According to HISS, a (10-10)-oriented Nb₄V₂C₃ surface (space group P31m) (9.1 Å thick film) has a calculated band gap E_g of 0.0 eV.

According to vdW-DF-C09, the (110) surface of Ti8Ta (space group I4/mmm) (6.1 Å film) has a calculated band gap E_g of 0.0 eV.